Simulation summary

formula	symmetry	method	modulus of rigidity [GPa]	Young's modulus E [GPa]	Poisson's ratio	ρ [g cm⁻³]	incompressibility K [GPa]	AU
Mg2Rh2Ge3	C2/m	DFT (r2SCAN)	51.4	134	0.31	6.74	112	0.61